## ordered GaP0.75As0.25 in I-42m, point defect Zn_Ga, 12.5% Zn
hybrid DFT (HSE06) results
calculated largest Eg near the Fermi energy: 1.799 eV
calculated energy separation between the highest filled and lowest empty states: 0.000 eV
lab value: GaP0.75As0.25 (alloy, F-43m): band gap 2.12 eV (300 K, indirect, single-crystal epitaxial film, optical measurement)